First-principles data

[r2SCAN+D3(BJ)] CSe2 (carbon diselenide) in Cmce, at a pressure of 1 GPa: enthalpy relative to the R-3c phase = -13.59 meV per atom